Computed values

baddeleyite-type HfO2, F–F defect pair (F_O–F_i), charge -1, spin 1/2, on the O site with 3 Hf at a mean 2.08 Å, about C1 symmetry, nucleus: Hf with 6 O at 2.12 to 2.23 Å and 2 F at 2.30 to 2.65 Å, with the most spin by HSE → spin density integrated over the atom's Voronoi cell 0.304 electrons, Ns↑ − Ns↓ in the atom's PAW sphere 0.002 electrons, p-orbital spin population in the atom's PAW sphere 0.003 electrons, d-projected spin magnetization within the atom's PAW sphere 0.265 electrons
non-crystalline InGaZnO4 with 6.9 surface OH per nm², reaction O-H* + In(acac)3 → O-In(acac)2* + Hacac (first ligand exchange), surface supercell of 1.16 nm² by r²SCAN+rVV10 (remark: crowded by its periodic images; one patch of a glass that a learned potential made) → R(H-O) in the transition-state geometry, new bond 1.05 Å, R(In-O) in the transition-state geometry, new bond 2.10 Å, d(O–H) at the TS (bond cleaved) 1.49 Å, TS bond length of the shorter of the two In–O bonds that are cleaved 2.67 Å, transition-state interatomic distance of the In–O bond broken in the reaction, larger of two values 3.33 Å, lower bound on the imaginary frequency of the transition state 43 cm⁻¹